DFT results

HSE06+D3(BJ) gives a sheet of Ti3VTe8 (space group R-3m) (2 layers) (remark: doubtful: the cells may be in different spin or electronic states, so their differences needn't come from the stated change) a spin polarization around the Fermi energy of 14.15 % and a largest single-site spin moment (m$_{max}$) of 1.986 Bohr magnetons.

PBEsol gives a thin (10$\bar{1}$0)-oriented layer of La$_6$GaSb$_2$ (lanthanum gallium antimonide) (film thickness ~15 Å, plane indexed on the ordered lattice, Ce replacing the outermost La atoms) a spin polarization around the Fermi energy of 46.00 % and a largest single-site spin moment (m$_{max}$) of 1.233 Bohr magnetons.

r²SCAN+rVV10 predicts that the (100) face of tetragonal CaPdMnGe$_2$ (calcium palladium manganese germanide) (space group I$\bar{4}$m2, #119) (8.3 Å thick film) (remark: doubtful) has a spin polarization around the Fermi energy of -10.54 %.

r2SCAN gives trigonal Sr$_3$TiFe$_2$O$_9$ (strontium titanium iron oxide) (space group P$\bar{3}$m1, #164) (remark: doubtful) a spin polarization around the Fermi energy of 60.59 %.

PBEsol gives orthorhombic Mn$_3$Al$_2$B$_2$ (manganese aluminum boride) (space group Cmmm, #65) a spin polarization around the Fermi energy of -33.22 % and a largest single-site spin moment (m$_{max}$) of 1.677 Bohr magnetons.

vdW-DF2 predicts that tetragonal Fe-Zn-Al compound Fe$_2$ZnAl(100) (space group I$\bar{4}$m2, #119) (3.6 Å thick film) (remark: doubtful) has a spin polarization around the Fermi energy of -52.19 %.

AM05 predicts that substitutional Cr on the Pt site (Cr$_{\mathrm{Pt}}$) in cubic Pt-Cu compound PtCu$_3$ (space group Pm$\bar{3}$m, #221) (site fraction 1/8) has a spin polarization around the Fermi energy of 8.35 %, a net spin magnetization integrated over the cell of 4.379 Bohr magnetons and a largest single-site spin moment (m$_{max}$) of 3.457 Bohr magnetons.

r2SCAN predicts that Fe substituting for Hf in AlB2-type HfB2 (space group P6/mmm) (1 in 8) has a spin polarization around the Fermi energy of -4.84 %.

PBEsol predicts that cubic Fr$_2$CuF$_6$ (francium copper fluoride) (space group Fm$\bar{3}$m, #225) has a spin polarization around the Fermi energy of 82.92 % and a largest single-site spin moment (m$_{max}$) of 0.498 Bohr magnetons.

SCAN+rVV10 predicts that tetragonal Fe-Pt-Ga compound FePt$_2$Ga(100) (space group I4/mmm, #139) (3.9 Å thick film) (remark: doubtful) has a spin polarization around the Fermi energy of -46.47 %.

r2SCAN predicts that a neutral Nb antisite on the Co site (Nb$_{\mathrm{Co}}$) in Heusler AlCo$_2$Nb (space group Fm$\bar{3}$m, #225) (supercell of 32 atoms) (remark: doubtful) has a spin polarization around the Fermi energy of 59.12 %.

HSE12s predicts that the (001) surface of Fe3Ni8 (space group C2/m) (8.6 Å film) (remark: doubtful: the run may have ended in a false, metastable or unconverged electronic or spin state) has a spin polarization around the Fermi energy of 41.85 % and a largest single-site spin moment (m$_{max}$) of 3.412 Bohr magnetons.

HISS predicts that the (100) face of tetragonal CaMnRuSi$_2$ (calcium manganese ruthenium silicide) (space group I$\bar{4}$m2, #119) (6.0 Å thick film) (remark: doubtful) has a spin polarization around the Fermi energy of -9.49 %.

r²SCAN+rVV10 predicts that a neutral Co antisite on the S site (Co$_{\mathrm{S}}$) in rhombohedral Ti$_3$CoS$_6$ (titanium cobalt sulfide) (space group R$\bar{3}$, #148) (supercell of 30 atoms) has a spin polarization around the Fermi energy of -24.49 %, a net spin magnetization integrated over the cell of 5.853 Bohr magnetons and a largest single-site spin moment (m$_{max}$) of 2.060 Bohr magnetons.

BEEF-vdW gives substitutional S on the O site (S$_{\mathrm{O}}$) (next to 2 Sc, 1 V and 1 Zn) in orthorhombic ScZnVO$_4$ (scandium zinc vanadium oxide) (space group Imma, #74) (site fraction 1/16) a spin polarization around the Fermi energy of 99.36 %, a net spin magnetization integrated over the cell of 7.999 Bohr magnetons and a largest single-site spin moment (m$_{max}$) of 1.844 Bohr magnetons.

r2SCAN predicts that a thin (100)-oriented layer of Pd-Au-In compound PdAu$_4$In (film thickness ~9 Å, plane indexed on the ordered lattice, Ni replacing the outermost Au atoms) has a spin polarization around the Fermi energy of -34.31 % and a largest single-site spin moment (m$_{max}$) of 0.744 Bohr magnetons.